HSE06 hybrid DFT gives Ge on Al's site next to Zn on Al's site in wurtzite AlN (space group P63mc) (charge +1, spin 1/2, about C1 symmetry, nucleus: N with 3 Al at 1.90 Å and 1 Zn at 2.22 Å, with the most spin) an isotropic ¹⁴N hfcc of 17.7 MHz, a dipolar hyperfine coupling T of ¹⁴N (A∥ = A_iso + 2T) of 29.3 MHz, a ¹⁴N nuclear quadrupole coupling constant of 5.35 MHz, a quadrupolar asymmetry parameter ηQ of 0.01, a N↑ − N↓ in the atom's Voronoi cell of 0.612 electrons and a l = 0 projected spin population in the atom's PAW sphere of 0.014 electrons.
r2SCAN on HSE06 geometries gives a fluorine–iron defect pair (F_i–Fe_Ga) in gallium mononitride (charge -1, spin 5/2, about Cs symmetry, nucleus: N with 3 Ga at 1.88 to 1.96 Å and 1 Fe at 2.06 Å, 2.06 Å from the atom with the most spin) (remark: in a test radical the isotropic part was over 25% off the all-electron value) an isotropic ¹⁴N hfcc of 7.69 MHz and a dipolar hyperfine coupling T of ¹⁴N (A∥ = A_iso + 2T) of 1.43 MHz.
DD-PBE0 on HSE06 geometries gives an oxygen–carbon defect pair (O_N–C_N) in boron nitride (space group F-43m, cubic) (charge +1, spin 1/2, about C1 symmetry, nucleus: N with 4 B at 1.56 to 1.59 Å, 2.51 Å from the atom with the most spin) an isotropic ¹⁴N hfcc of 5.37 MHz, a dipolar hyperfine coupling T of ¹⁴N (A∥ = A_iso + 2T) of 3.15 MHz, a ¹⁴N nuclear quadrupole coupling constant of 0.33 MHz and a N↑ − N↓ in the atom's Voronoi cell of 0.050 electrons.